compound, symmetry, system, method, remark, result
AsBi6PSc8, "Immm, no. 71", "+1% biaxial strain in (100), no Poisson relaxation", SevenNet-l3i5 (machine-learned potential), -, strain energy per atom 2.260 meV/atom; mean in-plane stress σ∥ (positive = tensile) 1.387 GPa
CmPt2, Fd-3m, +0.5% uniaxial strain along [111], HSE06 hybrid DFT, -, total magnetic moment per atom 2.37 μB/atom
C14H12F12I2N2, "P-1, no. 2", at 6 GPa, HISS, doubtful, hole effective mass mh* harmonically averaged over directions 3.007 mₑ
CsK5Sb2, P3m1, -, HSE06 hybrid DFT, -, calculated smallest direct gap 0.904 eV; hole effective mass mh* harmonically averaged over directions 1.556 mₑ
AsGa2Sb, "Cm, no. 8", -, PET-OMat-S (machine-learned potential), -, V/N 26.9 Å^3/atom
BaBi4CaMg4, "Cmme, no. 67", -, PET-MAD-S 1.6 (machine-learned potential), -, E_form -0.67 eV per atom
AlGaOSc6, "P4/nmm, no. 129", -, optB88-vdW, doubtful: it includes the strain energy of another functional's geometry, E_form -1.02 eV per atom
TiMo5Ir2, P-4m2, -, DFT-LDA, -, "near-Fermi-level density of states (DOS, window half-width ≈ 0.2 eV) 1.035 states/eV per atom"